Q: What does PBE0 give for monoclinic ordered SbScSe$_{0.5}$S$_{1.5}$Te (space group Cm) (remark: doubtful: it includes the strain energy of another functional's geometry)?
A: The ΔH$_{mix}$ relative to SbScSe$_{2}$Te (Cm) and SbScS$_{2}$Te (Cm) is 18.61 meV per atom.